Calculated properties

Task: estimate the r2SCAN meta-GGA result for La3GaSi3 (Imm2).
Answer: μ0M 0.067 T and spin polarization P at the Fermi energy -6 %

Q: What does r2SCAN meta-GGA give for EuNiH3 (Pm-3m)?
A: The μ0M is 1.73 T and the spin polarization P at the Fermi energy is 59 %.

Task: estimate the r2SCAN+rVV10 result for Ca5Bi3 (P63/mcm).
Answer: μ0M 0.042 T and spin polarization P at the Fermi energy -19 %

Q: What does r2SCAN+rVV10 give for Rb2IrCl4F2 (C2/m)?
A: The μ0M is 0.054 T.

Task: estimate the r2SCAN+rVV10 result for C16H20Cl2NiO10 (P-1).
Answer: μ0M 0.049 T

Q: What does r2SCAN meta-GGA give for trinickel silicide (I4/mmm)?
A: The μ0M is 0.16 T and the spin polarization P at the Fermi energy is -58 %.

Task: estimate the r2SCAN meta-GGA result for Ti2Fe2Zn (Immm).
Answer: μ0M 0.25 T and spin polarization P at the Fermi energy -25 %

Q: What does r2SCAN+U give for Ti3V5O16 (Cm)?
A: The μ0M is 0.22 T.

Q: What does r2SCAN meta-GGA give for KCrGeS3 (P21/m)?
A: The μ0M is 0.26 T.

Task: estimate the r2SCAN+U result for RbCaNpCl6 (P-31c).
Answer: μ0M 0.15 T

Q: What does r2SCAN+U give for CeVF6 (C2/m)?
A: The μ0M is 0.24 T.

Task: estimate the r2SCAN meta-GGA result for Sc2Zn3In (Fmmm).
Answer: μ0M 0.076 T and spin polarization P at the Fermi energy 14 %